Relaxed structures from a DFT study of B on Al's site at the Al core of the 90° Shockley partial in AlAs (F-43m)

They can include metastable forms and reference structures, such as a clean host or a free molecule. Learned potentials proposed many of the starting structures, and made any amorphous part.

The defect in the dipole's cell (Al287As288B, charge -2), relaxed in r2SCAN:
576
Lattice="19.6482 -19.728 0.0167 22.0094 19.728 -0.0284 0 0 16.0645" pbc="T T T"
As 20.442 -16.859 0.024
Al 22.737 -16.031 0.021
As 15.681 -13.56 0.026
As 22.63 -13.57 0.013
Al 18.004 -12.738 0.024
As 10.994 -10.271 0.033
As 17.978 -10.271 0.017
Al 20.3 -9.451 0.011
Al 13.325 -9.424 0.01
As 20.338 -6.988 0.01
Al 29.491 -6.276 0.013
Al 22.659 -6.16 0.002
Al 8.628 -6.104 0.029
Al 15.717 -6.144 0.005
As 29.518 -3.856 0.004
As 15.849 -3.687 0.001
As 22.791 -3.698 -0.002
As 36.23 -3.729 0.05
As 8.546 -3.637 0.029
Al 3.823 -2.864 0.021
Al 18.21 -2.867 0.002
As 18.574 -0.424 -0.004
As 38.194 -0.418 0.01
Al 1.135 0.413 0.023
Al 7.963 0.412 0.015
As 35.47 2.832 0.03
As 21.199 2.875 -0.008
Al 23.537 3.705 -0.01
Al 37.785 3.696 0.012
Al 16.677 3.756 -0.011
As 30.667 6.088 0.03
As 16.747 6.198 -0.001
As 23.643 6.168 -0.004
Al 19.045 7.008 -0.006
Al 25.98 6.978 0.002
Al 32.998 6.96 0.019
As 26.01 9.448 0.002
As 19.062 9.46 0.003
Al 14.448 10.233 0.015
Al 21.365 10.287 -0.003
Al 28.339 10.28 0.015
As 21.323 12.746 -0.002
As 28.316 12.753 0.002
Al 16.69 13.547 0.016
Al 23.632 13.569 -0.004
As 23.521 16.028 -0.01
Al 18.85 16.855 0.005
Al 31.772 -2.956 0.113
As 31.463 -0.589 0.104
As 3.487 -0.411 0.065
Al 35.813 0.352 0.111
Al 30.67 3.584 0.069
As 14.415 12.679 0.052
Al 13.989 0.598 0.245
Al 11.626 0.597 1.244
As 12.24 -3.541 1.828
Al 12.186 -6.034 1.947
Al 24.375 0.412 1.929
As 10.964 2.914 1.884
Al 8.727 6.983 1.933
As 16.984 -16.847 2.037
Al 19.291 -16.022 2.034
As 19.178 -13.56 2.028
As 26.069 -13.529 1.991
Al 14.48 -12.761 2.037
Al 21.486 -12.741 2.022
As 14.477 -10.273 2.025
As 21.449 -10.281 2.017
As 28.346 -10.301 1.981
Al 23.755 -9.454 2.012
Al 30.659 -9.525 1.999
Al 9.832 -9.4 2.041
Al 16.813 -9.445 2.026
As 30.647 -7.096 2.001
As 16.854 -6.973 2.029
As 23.779 -6.998 2.011
As 9.845 -6.903 2.032
Al 19.192 -6.157 2.019
Al 26.089 -6.191 2.001
As 5.044 -3.668 2.036
As 19.326 -3.694 2.023
As 26.177 -3.735 1.999
Al 21.669 -2.86 2.003
Al 28.484 -2.93 1.998
Al 14.688 -2.814 1.987
As 28.823 -0.486 2.015
As 22.009 -0.409 1.994
Al 17.534 0.411 2.034
Al 39.347 0.421 1.997
As 4.23 2.862 2.01
As 17.761 2.872 2
As 24.702 2.867 1.988
Al 34.222 3.563 2.049
Al 20.067 3.707 2.001
Al 27.085 3.65 1.986
Al 6.486 3.754 1.975
Al 13.228 3.784 1.957
As 27.152 6.131 2.002
As 34.16 6.076 2.021
As 13.294 6.22 1.993
As 20.176 6.168 2.002
Al 29.502 6.941 2.038
Al 15.598 6.994 2.005
Al 22.49 6.998 2.002
As 15.608 9.439 2.017
As 29.522 9.437 2.021
As 22.524 9.462 2.005
Al 17.901 10.271 2.009
Al 24.844 10.288 2.007
As 17.86 12.723 2.011
As 24.816 12.754 2.006
Al 20.152 13.559 2.006
Al 27.138 13.594 2.011
As 20.04 16.014 1.998
Al 22.327 16.85 1.997
As 22.028 19.306 1.994
Al 32.915 -6.214 2.075
As 32.87 -3.771 2.141
Al 7.371 -2.79 2.071
Al 35.109 -2.81 2.059
As 15.261 -0.422 2.075
As 34.592 -0.433 2.062
Al 4.687 0.421 2.057
As 31.808 2.737 2.117
As 7.083 -0.339 2.174
Al 31.238 0.303 2.295
As 11.752 -0.377 3.61
Al 11.195 -2.751 3.917
Al 27.672 0.395 3.922
Al 35.921 0.381 3.888
Al 9.869 3.773 3.923
As 9.865 6.219 3.945
As 20.449 -16.855 4.042
Al 22.747 -16.03 4.039
As 15.692 -13.552 4.041
As 22.637 -13.571 4.028
Al 18.014 -12.735 4.036
Al 24.934 -12.745 4.017
As 10.992 -10.274 4.044
As 17.983 -10.271 4.031
As 24.89 -10.294 4.014
Al 20.304 -9.453 4.026
Al 27.197 -9.504 3.993
Al 13.312 -9.39 4.02
As 27.19 -7.065 4.003
As 20.339 -6.992 4.024
As 13.329 -6.893 3.994
Al 29.506 -6.337 4.006
Al 22.656 -6.163 4.018
Al 15.691 -6.115 4.033
Al 8.684 -6.01 4.043
As 29.499 -3.925 3.984
As 22.776 -3.705 4.015
As 36.28 -3.738 4.024
As 15.79 -3.649 4.041
Al 3.805 -2.875 4.037
Al 25.097 -2.884 4.003
Al 18.174 -2.848 4.025
As 3.481 -0.42 4.024
As 25.364 -0.428 3.995
As 38.279 -0.414 4.02
Al 1.153 0.418 4.017
Al 14.05 0.392 4.03
Al 20.896 0.423 4.028
As 28.218 2.824 4.028
As 35.5 2.845 4.039
As 14.317 2.862 3.955
As 21.202 2.877 4.008
As 7.568 3.007 4.003
Al 16.615 3.69 3.999
Al 23.54 3.704 3.995
Al 37.808 3.708 4.016
As 16.72 6.15 4.01
As 23.65 6.172 4.005
Al 12.162 7.012 3.997
Al 19.023 6.98 4.009
Al 25.985 6.991 4.003
Al 32.996 6.954 4.024
As 12.156 9.447 4.006
As 19.052 9.438 4.011
As 26.025 9.468 4.011
Al 14.46 10.243 4.023
Al 21.356 10.273 4.013
Al 28.358 10.313 4.019
As 14.436 12.682 4.04
As 21.317 12.733 4.012
As 28.363 12.803 4.014
Al 16.714 13.542 4.021
Al 23.624 13.559 4.012
As 23.509 16.017 4.007
Al 18.893 16.857 4.011
As 8.716 -3.496 4.051
As 18.549 -0.405 4.091
Al 30.65 3.576 4.106
As 30.658 6.08 4.068
Al 31.721 -3.037 4.188
Al 8.054 0.611 4.295
As 31.25 -0.625 4.712
Al 10.378 0.607 5.381
As 28.93 -0.616 5.758
As 34.912 -0.456 5.943
As 10.984 2.941 5.915
As 19.18 -13.56 6.046
As 26.07 -13.528 6.039
Al 14.514 -12.713 6.043
Al 21.492 -12.744 6.04
As 21.452 -10.283 6.034
As 28.346 -10.278 6.006
As 14.486 -10.234 6.032
Al 23.761 -9.459 6.024
Al 30.656 -9.5 6.031
Al 9.829 -9.402 6.048
Al 16.824 -9.434 6.036
As 30.651 -7.065 6.036
As 16.86 -6.97 6.03
As 23.782 -7.005 6.024
As 9.839 -6.907 6.05
Al 19.196 -6.156 6.03
Al 26.096 -6.213 6.014
Al 12.183 -6.048 6.027
As 26.174 -3.761 6.011
As 5.016 -3.704 6.039
As 19.324 -3.697 6.025
As 12.237 -3.56 6.022
Al 28.492 -3.03 5.98
Al 21.664 -2.864 6.022
Al 35.152 -2.92 6.03
Al 7.329 -2.813 6.045
As 21.995 -0.414 6.037
Al 24.316 0.439 6.007
Al 39.399 0.432 6.013
As 4.224 2.87 6.037
As 17.731 2.867 6.016
As 24.674 2.888 6.015
Al 13.27 3.727 5.975
Al 20.051 3.695 6.012
Al 27.039 3.701 6.001
Al 34.308 3.687 6.048
Al 6.494 3.751 6.037
As 13.296 6.178 5.994
As 20.168 6.16 6.017
As 27.134 6.168 6.023
As 34.204 6.161 6.035
Al 8.722 7.006 5.965
Al 15.594 6.985 6.017
Al 22.485 6.988 6.014
Al 29.484 6.971 6.046
As 15.608 9.433 6.028
As 22.518 9.451 6.02
As 29.513 9.457 6.033
Al 17.907 10.256 6.02
Al 24.838 10.273 6.02
As 17.874 12.706 6.017
As 24.804 12.736 6.02
Al 20.163 13.557 6.024
Al 27.124 13.569 6.018
As 20.058 16.015 6.019
Al 22.346 16.856 6.023
As 22.094 19.32 6.032
As 16.985 -16.844 6.058
Al 19.298 -16.023 6.056
Al 32.953 -6.28 6.079
As 32.927 -3.846 6.135
Al 14.646 -2.785 6.066
As 6.767 -0.415 6.132
Al 4.496 0.408 6.085
Al 17.329 0.423 6.079
As 31.972 2.817 6.14
As 14.926 -0.335 6.205
Al 32.664 0.429 6.405
As 10.252 -0.379 7.699
Al 10.84 -2.76 7.945
As 25.54 -0.416 7.937
Al 27.934 0.413 7.861
Al 35.983 0.389 7.941
Al 9.878 3.774 7.922
Al 24.937 -12.71 8.042
As 17.981 -10.266 8.046
As 24.907 -10.259 8.035
Al 27.218 -9.46 8.019
Al 13.319 -9.405 8.047
Al 20.304 -9.448 8.04
As 20.341 -6.985 8.038
As 27.237 -7.007 8.025
As 13.352 -6.921 8.03
Al 22.663 -6.158 8.03
Al 29.55 -6.219 8.039
Al 15.709 -6.138 8.04
As 29.616 -3.757 8.027
As 36.287 -3.787 8.03
As 15.835 -3.681 8.034
As 22.792 -3.695 8.025
Al 18.195 -2.864 8.038
Al 25.12 -2.865 8.007
As 18.529 -0.417 8.043
As 38.3 -0.429 8.021
Al 20.86 0.428 8.025
As 7.634 2.866 8.012
As 21.185 2.879 8.027
As 28.249 2.858 7.984
As 14.389 2.997 8.016
Al 23.523 3.712 8.022
Al 37.811 3.71 8.041
Al 16.673 3.754 8.029
As 9.857 6.214 7.969
As 16.749 6.2 8.029
As 23.634 6.173 8.03
Al 12.165 6.985 8.001
Al 19.047 7.007 8.029
Al 25.969 6.985 8.034
Al 32.996 6.972 8.04
As 12.16 9.422 8.01
As 19.064 9.461 8.034
As 26.002 9.452 8.036
Al 14.462 10.223 8.043
Al 21.368 10.284 8.032
Al 28.332 10.279 8.043
As 21.328 12.743 8.035
As 28.305 12.748 8.035
Al 16.725 13.496 8.028
Al 23.638 13.568 8.033
As 23.531 16.027 8.033
Al 18.896 16.833 8.029
As 20.458 -16.853 8.069
Al 22.755 -16.027 8.065
As 15.685 -13.55 8.055
As 22.647 -13.564 8.05
Al 18.012 -12.732 8.053
As 10.99 -10.261 8.062
Al 8.614 -6.113 8.062
As 8.527 -3.656 8.069
Al 3.833 -2.861 8.065
Al 1.171 0.42 8.101
Al 7.954 0.388 8.108
As 35.491 2.833 8.06
Al 30.654 3.627 8.088
As 30.657 6.116 8.055
As 14.436 12.664 8.077
Al 31.94 -3.023 8.203
As 3.514 -0.409 8.161
Al 13.917 0.608 8.344
As 32.506 -0.616 8.696
Al 11.593 0.629 9.507
As 34.768 -0.61 9.829
As 12.237 -3.502 9.936
As 28.822 -0.474 9.913
As 10.958 2.978 9.934
As 26.079 -13.547 10.035
As 21.455 -10.275 10.046
As 28.342 -10.288 10.025
Al 30.658 -9.531 10.034
Al 23.763 -9.448 10.041
As 30.645 -7.1 10.035
As 23.791 -6.991 10.037
Al 19.193 -6.158 10.047
Al 26.103 -6.184 10.028
Al 12.183 -6.01 10.014
As 19.328 -3.695 10.048
As 26.197 -3.723 10.017
Al 21.669 -2.859 10.03
Al 28.511 -2.935 10.023
Al 14.694 -2.816 10.033
As 22.012 -0.407 10.014
Al 24.373 0.424 9.962
Al 39.34 0.432 10.046
As 17.755 2.87 10.041
As 24.697 2.876 10.016
Al 6.519 3.728 10.012
Al 20.062 3.708 10.042
Al 27.074 3.668 10.024
Al 13.232 3.805 9.996
As 27.147 6.144 10.035
As 34.153 6.084 10.043
As 13.3 6.237 10.029
As 20.172 6.17 10.042
Al 8.722 7 9.986
Al 15.606 6.995 10.038
Al 22.488 6.999 10.043
As 22.522 9.464 10.045
Al 17.908 10.264 10.046
Al 24.844 10.29 10.046
As 24.819 12.757 10.046
Al 20.157 13.552 10.045
Al 27.143 13.601 10.048
As 20.043 16.009 10.045
Al 22.331 16.849 10.038
As 22.014 19.305 10.046
As 16.991 -16.841 10.071
Al 19.301 -16.015 10.071
As 19.18 -13.555 10.059
Al 14.48 -12.759 10.063
Al 21.49 -12.736 10.052
As 14.475 -10.271 10.053
Al 9.834 -9.393 10.074
Al 16.813 -9.446 10.055
As 16.855 -6.975 10.056
As 9.846 -6.896 10.066
Al 32.939 -6.318 10.128
As 5.055 -3.658 10.079
Al 35.154 -3.041 10.055
Al 7.38 -2.759 10.117
Al 4.745 0.424 10.148
Al 17.497 0.41 10.093
As 31.767 2.785 10.14
As 4.252 2.862 10.054
Al 34.203 3.578 10.057
Al 29.494 6.962 10.069
As 15.614 9.436 10.052
As 29.52 9.452 10.052
As 17.865 12.717 10.054
As 32.901 -3.89 10.237
As 15.208 -0.422 10.155
As 7.169 -0.301 10.327
Al 31.072 0.401 10.379
As 11.573 -0.231 11.945
Al 27.728 0.385 11.916
Al 24.931 -12.744 12.047
As 24.886 -10.293 12.046
Al 27.191 -9.497 12.035
As 27.184 -7.059 12.038
As 20.341 -6.994 12.05
As 13.339 -6.901 12.031
Al 29.502 -6.336 12.041
Al 22.658 -6.161 12.042
As 29.496 -3.921 12.015
As 22.783 -3.702 12.035
Al 25.106 -2.878 12.025
Al 11.152 -2.679 12.008
As 25.404 -0.423 12.002
As 38.129 -0.421 11.99
Al 35.74 0.406 12.001
As 28.224 2.824 12.048
As 14.313 2.863 11.988
As 21.211 2.876 12.041
Al 16.613 3.689 12.04
Al 23.548 3.702 12.036
Al 37.796 3.695 12.041
Al 9.877 3.793 11.974
As 16.714 6.148 12.049
As 9.868 6.229 11.996
As 23.654 6.17 12.042
Al 12.164 7.008 12.039
Al 25.99 6.988 12.047
As 12.154 9.441 12.042
As 26.028 9.465 12.048
As 23.504 16.019 12.049
Al 18.87 16.852 12.043
As 20.453 -16.852 12.077
Al 22.753 -16.025 12.069
As 15.679 -13.565 12.068
As 22.633 -13.568 12.06
Al 18.005 -12.742 12.065
As 10.994 -10.271 12.075
As 17.98 -10.277 12.059
Al 20.302 -9.455 12.054
Al 13.316 -9.395 12.054
Al 15.702 -6.124 12.066
Al 8.688 -6.015 12.081
As 36.265 -3.757 12.105
As 15.809 -3.66 12.072
As 8.71 -3.505 12.093
Al 3.802 -2.871 12.074
Al 18.189 -2.854 12.057
As 3.462 -0.42 12.063
As 18.575 -0.411 12.114
Al 1.131 0.419 12.064
Al 13.984 0.408 12.114
Al 20.92 0.421 12.06
As 35.458 2.857 12.052
As 7.601 2.98 12.052
Al 30.636 3.626 12.147
As 30.651 6.114 12.096
Al 19.018 6.981 12.051
Al 32.996 6.96 12.059
As 19.046 9.441 12.057
Al 14.464 10.211 12.07
Al 21.352 10.274 12.053
Al 28.359 10.313 12.057
As 14.442 12.642 12.108
As 21.313 12.734 12.056
As 28.365 12.802 12.05
Al 16.711 13.517 12.071
Al 23.622 13.56 12.051
Al 31.719 -3.034 12.223
Al 8.313 0.66 12.504
As 31.218 -0.619 12.617
B 10.338 0.679 13.432
As 28.904 -0.633 13.791
As 10.911 2.71 13.895
As 28.337 -10.285 14.044
Al 26.079 -6.214 14.048
As 26.15 -3.762 14.039
As 12.262 -3.569 14.036
Al 28.472 -3.049 14.025
Al 24.372 0.422 14.049
Al 39.265 0.413 14.04
As 17.743 2.866 14.048
As 24.691 2.877 14.048
Al 13.2 3.633 14.004
Al 20.062 3.695 14.046
As 13.26 6.109 14.029
Al 8.717 7.002 14.009
Al 22.489 6.987 14.05
As 21.996 19.318 14.039
As 16.959 -16.852 14.084
Al 19.278 -16.031 14.081
As 19.166 -13.568 14.077
As 26.065 -13.527 14.068
Al 14.515 -12.721 14.079
Al 21.478 -12.748 14.069
As 21.441 -10.287 14.065
As 14.493 -10.246 14.06
Al 23.748 -9.462 14.053
Al 30.648 -9.508 14.064
Al 9.834 -9.406 14.086
Al 16.827 -9.44 14.068
As 30.63 -7.078 14.071
As 16.87 -6.977 14.061
As 23.768 -7.007 14.053
As 9.847 -6.91 14.084
Al 32.926 -6.279 14.118
Al 19.204 -6.159 14.06
Al 12.192 -6.057 14.059
As 5.018 -3.702 14.071
As 19.34 -3.702 14.055
Al 21.68 -2.865 14.052
Al 35.088 -2.915 14.1
Al 7.33 -2.811 14.078
Al 14.671 -2.794 14.095
As 34.823 -0.456 14.056
As 6.8 -0.409 14.119
As 22.039 -0.418 14.058
Al 4.521 0.423 14.084
Al 17.373 0.419 14.102
As 31.956 2.843 14.136
As 4.23 2.88 14.064
Al 27.06 3.672 14.053
Al 34.28 3.692 14.095
Al 6.502 3.756 14.063
As 27.145 6.148 14.059
As 20.172 6.159 14.052
As 34.204 6.164 14.067
Al 15.564 6.945 14.058
Al 29.489 6.969 14.097
As 15.593 9.401 14.078
As 22.521 9.451 14.055
As 29.517 9.456 14.071
Al 17.888 10.252 14.065
Al 24.841 10.273 14.056
As 17.853 12.71 14.08
As 24.807 12.737 14.054
Al 20.143 13.562 14.061
Al 27.128 13.57 14.053
As 20.026 16.025 14.06
Al 22.318 16.859 14.053
As 32.873 -3.852 14.182
As 14.989 -0.348 14.213
Al 32.549 0.432 14.35
As 10.234 -0.301 15.423
Al 10.846 -2.703 15.891
Al 28.04 0.346 15.949
Al 9.881 3.695 15.924
As 13.367 -6.947 16.048
As 25.577 -0.422 15.996
Al 20.898 0.421 16.046
As 28.273 2.815 16.03
As 14.395 2.998 16.036
As 9.862 6.154 15.984
Al 12.155 6.966 16.029
As 12.153 9.407 16.041
Al 24.917 -12.715 16.064
As 24.882 -10.271 16.064
Al 27.192 -9.485 16.052
As 27.187 -7.046 16.059
Al 25.117 -2.857 16.051
As 7.609 2.875 16.051
